First-principles data

Task: estimate the r2SCAN+D3(BJ)-ATM result for HfSc<sub>3</sub>Ta<sub>4</sub>Ga<sub>4</sub> [I4mm].
Answer: density of states within about 0.4 eV of the Fermi level 0.643 states/eV per atom

Q: What does r²SCAN give for full-Heusler TiCo<sub>2</sub>Ga (+4.5% biaxial strain in the (001) plane) (remark: without LO-TO splitting)?
A: The top optical phonon is 293 cm-1.

Task: estimate the PBEsol+DMFT result for Mg<sub>3</sub>TiAg<sub>4</sub> [P4/mmm].
Answer: largest lasting moment of a d shell in the paramagnet 0.706 μB, largest instantaneous moment of a d shell 1.876 μB and mass enhancement of the quasiparticles 1.383

Task: estimate the r²SCAN result for D0c Pt<sub>3</sub>Al.
Answer: lattice constant a 5.471 Å, lattice constant c 7.884 Å, density 17.23 g/cm³ and mean distance to the nearest neighbour 2.598 Å
When Pt3Al (phase not stated) is measured, the density is 17.453 g/cm³ (X-ray).